Calculated properties

SbAlF6 [R-3] | DSH | calculated smallest valence-to-conduction band gap at the same k-point 8.183 eV
AlAgMg2Se4 [I-42m] | DFT-PBEsol | compression modulus 54 GPa
Ge7Si2C [R3m] | MS2 (remark: doubtful: it includes the strain energy of another functional's geometry) | formation enthalpy 0.32 eV/atom
ZnCaPH [R-3m] | DFT (r2SCAN) | cell volume per atom 16.6 Å^3/atom
MoTiS3Se [R3m] | BEEF-vdW | cell volume per atom 20.8 Å^3/atom
Ga2In4P5As [P3m1], +4.5% strain along the [1-100] axis, no transverse cell relaxation | hybrid DFT (HSE06) | calculated energy band gap 0.61 eV
Al2LuYO6 [P-3m1], uniaxially strained by -1% along [1-100] | PET-MAD-S 1.6 (machine-learned potential) | energy difference ΔE with respect to the unstrained lattice 0.620 meV/atom | uniaxial stress (tension positive) -1.760 GPa
Pd7Hf4Ge6 [Im-3m], at p = 2.5 GPa | DFT-PBEsol | DOS near EF (about ±0.4 eV) 0.642 states/eV per atom
Al8As3Sb5 [R3m], R3m ordered phase, 12% dissimilar pairs | hybrid DFT (HSE06) | formation enthalpy -0.38 eV/atom
silicon carbide [P3m1] | TPSS (remark: doubtful: it includes the strain energy of another functional's geometry) | formation enthalpy 0.43 eV/atom [measured: SiC (β, cubic, F-43m): formation enthalpy -65.3 kJ/mol (298 K)]
tristrontium tungstate [Fm-3m], constrained to the Ba3WO6 lattice | mBJ | me* 1.14 m_0
Sc4PtAu2Ga [R-3m], on the lattice of Sc4PtCu2Ga | DFT (r2SCAN) | DOS near EF (about ±0.2 eV) 0.579 states/eV per atom | polycrystalline shear modulus in the Voigt-Reuss-Hill approximation 48.93 GPa | E_VRH 132.7 GPa | elastic modulus C11 231.3 GPa | elastic modulus C12 126.8 GPa | elastic modulus C13 101.4 GPa